Calculated properties

1. substrate-free HfO2 film with a thickness of 12 cation layers, cut parallel to the (001) plane of the polar Pca21 crystal, 2 adsorbed H2O per face in a 26 Å² cell, negative face given 1 H⁺ taken from the positive face, polar direction c: r2SCAN on r2SCAN+rVV10 geometries (remark: not checked against measurements; rough, as the bare film leaves this phase) energy change from the bare film (per cell, taking up H2O, negative if favorable) -6.390 eV
2. perovskite phase of CaTiO3, (001)-oriented film under -2% biaxial strain, space group Pm: LDA (remark: not checked against measurements) strain energy relative to the stress-free cell 50.1 meV per formula unit, mean in-plane stress (positive if tensile) -7.7 GPa